{"formula": "step Al(N,N'-dimethylacetamidinate)Cl2* → AlCl2* + N,N'-dimethylacetamidinate* on Al-terminated Ni2Al3(10-11)", "case": "Me-amd: N,N'-dimethylacetamidinate", "xc": "optB88-vdW//rev-vdW-DF2", "remark": "the same calculation in rev-vdW-DF2 missed its lab check; the barrier may be far too high, as the path may not begin at the reactant's lowest pose", "forward barrier Ea,fwd, referenced to the adsorbed reactant [eV]": 0.61, "transition-state energy referenced to the vapour-phase reactant [eV]": -2.24}
{"formula": "AlHI* dissociating to AlI* + H* on Al/Cu-terminated θ-CuAl2(101)", "xc": "RPBE//rev-vdW-DF2", "remark": "the saddle has no imaginary mode on a rigid slab", "forward barrier Ea,fwd, referenced to the adsorbed reactant [eV]": 0.24}